Task: estimate the GGA-PBE result for tetragonal CdHgSe₂ [P4̄m2, tetragonal] (biaxial ε∥ = -4.5%, (001) plane).
Answer: strain energy 16.46 meV per atom and average of the two in-plane principal stresses (tension taken as positive) -1.940 GPa

Task: estimate the GGA-PBE result for AlN (+0.8% strain applied along the [112̄0] axis).
Answer: strain energy 0.666 meV per atom and stress along the uniaxial loading direction (positive for tension) 2.461 GPa

Task: estimate the rigid-ion Morse (force field) result for tetragonal MgZn₃O₄ [I4̄2m, tetragonal] (biaxial ε∥ = +3%, (100) plane).
Answer: strain energy 3.963 meV per atom and average of the two in-plane principal stresses (tension taken as positive) 1.620 GPa

Q: What does GFN1-xTB (tight binding) give for tetragonal Ge₅Sn [I4̄m2, tetragonal] (+0.75% strain applied along the [001] axis)?
A: The strain energy is 0.258 meV per atom and the stress along the uniaxial loading direction (positive for tension) is 0.451 GPa.

Task: estimate the rev-vdW-DF2 result for c-Na₃SbS₄ (+1% strain applied along the [111] axis) (remark: doubtful: the differences between the cells may be largely numerical noise or rounding).
Answer: strain energy -0.574 meV per atom and stress along the uniaxial loading direction (positive for tension) -0.142 GPa

Q: What does PET-MAD-S 1.6 (machine-learned potential) give for rhombohedral Li₂TaNbO₆ [R3̄, rhombohedral] (biaxial ε∥ = -3%, (112̄0) plane)?
A: The strain energy is 20.67 meV per atom and the average of the two in-plane principal stresses (tension taken as positive) is -10.90 GPa.

Q: What does SevenNet-l3i5 (machine-learned potential) give for tetragonal CsRbFCl [P4mm, tetragonal] (+1.5% strain applied along the [110] axis)?
A: The strain energy is 0.631 meV per atom and the stress along the uniaxial loading direction (positive for tension) is 0.370 GPa.

Q: What does PET-MAD-S 1.6 (machine-learned potential) give for tetragonal HfTeF₂ [P4/mmm, tetragonal] (biaxial ε∥ = +1%, (001) plane)?
A: The strain energy is 3.357 meV per atom and the average of the two in-plane principal stresses (tension taken as positive) is 2.188 GPa.

Task: estimate the GFN1-xTB (tight binding) result for trigonal In₄SbAs₃ [P3m1, trigonal] (biaxial ε∥ = +1.6%, (0001) plane).
Answer: strain energy 3.819 meV per atom and average of the two in-plane principal stresses (tension taken as positive) 1.264 GPa

Task: estimate the r²SCAN result for tetragonal Nb₄TiN₅ [I4/mmm, tetragonal] (biaxial ε∥ = -0.5%, (100) plane).
Answer: strain energy 0.804 meV per atom and average of the two in-plane principal stresses (tension taken as positive) -2.606 GPa

Task: estimate the GFN1-xTB (tight binding) result for cubic In₄P₃N [P4̄3m, cubic] (biaxial ε∥ = -0.8%, (001) plane).
Answer: strain energy 0.773 meV per atom and average of the two in-plane principal stresses (tension taken as positive) -0.649 GPa

Q: What does PET-OMAD-S (machine-learned potential) give for orthorhombic InScN₂ [Pna2₁, orthorhombic] (-1.2% strain applied along the [100] axis)?
A: The strain energy is 0.691 meV per atom and the stress along the uniaxial loading direction (positive for tension) is -1.311 GPa.

Task: estimate the PET-MAD-S 1.6 (machine-learned potential) result for InGaSe2 [I222] (+1% biaxial strain in the (001) plane).
Answer: strain energy 1.112 meV per atom and average of the two in-plane principal stresses (tension taken as positive) 0.654 GPa

Task: estimate the PET-OMAD-S (machine-learned potential) result for rhombohedral ZnSnO₃ [R3c, rhombohedral] (biaxial ε∥ = -3.6%, (0001) plane).
Answer: strain energy 30.49 meV per atom and average of the two in-plane principal stresses (tension taken as positive) -12.29 GPa

Task: estimate the GGA-PBE result for SrC₂-II (-3% strain applied along the [001] axis).
Answer: strain energy 0.924 meV per atom and stress along the uniaxial loading direction (positive for tension) -0.417 GPa

Task: estimate the PET-OMat-S (machine-learned potential) result for cubic Sr₂TiSnO₆ [Fm3̄m, cubic] (-2.4% strain along the [110] axis, no transverse cell relaxation).
Answer: strain energy 6.755 meV per atom and stress along the uniaxial loading direction (positive for tension) -7.075 GPa

Task: estimate the SevenNet-0 (machine-learned potential) result for monoclinic NaVO₂ [C2/m, monoclinic] (biaxial ε∥ = +1%, (001) plane).
Answer: strain energy 1.594 meV per atom and average of the two in-plane principal stresses (tension taken as positive) 2.275 GPa

Task: estimate the GGA-PBEsol result for La2Au4GaSb [R-3m] (-1.2% biaxial strain in the (10-10) plane).
Answer: strain energy 0.716 meV per atom and average of the two in-plane principal stresses (tension taken as positive) -0.474 GPa

Q: What does PET-OMat-S (machine-learned potential) give for ZnO [F-43m] (+1.5% uniaxial strain along [111])?
A: The strain energy is 1.453 meV per atom and the stress along the uniaxial loading direction (positive for tension) is 2.525 GPa.

Task: estimate the EAM (force field) result for orthorhombic Mo₃Al [Immm, orthorhombic] ([010]–[001] shear strain: +1.5%).
Answer: strain energy 0.865 meV per atom and stress in shear 1.145 GPa

Q: What does PET-MAD-S 1.6+D3(BJ) (machine-learned potential) give for monoclinic H₃TeCCl₃ [P2₁/c, monoclinic] (+2% strain along the [010] axis, no transverse cell relaxation)?
A: The strain energy is 0.289 meV per atom and the stress along the uniaxial loading direction (positive for tension) is 0.196 GPa.

Task: estimate the PBE+D3(BJ) result for hexagonal InGaTe₂ [P6̄m2, hexagonal] (biaxial ε∥ = +1.6%, (0001) plane).
Answer: strain energy 3.299 meV per atom and average of the two in-plane principal stresses (tension taken as positive) 1.076 GPa

Q: What does PET-MAD-S 1.6 (machine-learned potential) give for tetragonal ZrO₂ [P4₂/nmc, tetragonal] (+1% strain applied along the [110] axis)?
A: The strain energy is 1.462 meV per atom and the stress along the uniaxial loading direction (positive for tension) is 4.116 GPa.

Task: estimate the MACE-MPA-0+D3(BJ) (machine-learned potential) result for 2H-WSe₂ (biaxial ε∥ = +0.5%, (0001) plane).
Answer: strain energy 0.696 meV per atom and average of the two in-plane principal stresses (tension taken as positive) 1.062 GPa

Q: What does MACE-MPA-0 (machine-learned potential) give for B1 CaS ([110]–[001] shear strain: +4.5%)?
A: The strain energy is 4.762 meV per atom and the stress in shear is 1.449 GPa.

Q: What does r²SCAN give for InGa2As2Sb [Imm2] (+2% biaxial strain in the (001) plane)?
A: The strain energy is 5.967 meV per atom and the average of the two in-plane principal stresses (tension taken as positive) is 1.756 GPa.

Q: What does MACE-MPA-0 (machine-learned potential) give for rhombohedral Mn₃FeSi₄ [R3, rhombohedral] (+2% strain along the [0001] axis, no transverse cell relaxation)?
A: The strain energy is 4.568 meV per atom and the stress along the uniaxial loading direction (positive for tension) is 6.232 GPa.

Task: estimate the Tersoff (force field) result for orthorhombic Si₇C [Amm2, orthorhombic] (biaxial ε∥ = -1.2%, (001) plane).
Answer: strain energy 3.034 meV per atom and average of the two in-plane principal stresses (tension taken as positive) -2.409 GPa

Q: What does PET-MAD-S 1.6 (machine-learned potential) give for an atomically thin sheet of Ga₆Te₃Se₂S (uniaxial strain of +1.5% parallel to the shortest primitive vector)?
A: The strain energy is 1.441 meV per atom and the σ2D (uniaxial, tensile positive) is 0.928 N/m.

Task: estimate the GFN1-xTB (tight binding) result for trigonal GeSi₂ [P3̄m1, trigonal] (biaxial ε∥ = +2.4%, (0001) plane).
Answer: strain energy 12.70 meV per atom and average of the two in-plane principal stresses (tension taken as positive) 3.562 GPa

Q: What does GGA-PBEsol give for Pb2SnSe2Te [I4mm] (-2.25% uniaxial strain along [100])?
A: The strain energy is 2.529 meV per atom and the stress along the uniaxial loading direction (positive for tension) is -1.196 GPa.

Task: estimate the LDA result for trigonal InAlN₂ [P3m1, trigonal] (biaxial ε∥ = +1.5%, (0001) plane).
Answer: strain energy 5.656 meV per atom and average of the two in-plane principal stresses (tension taken as positive) 4.759 GPa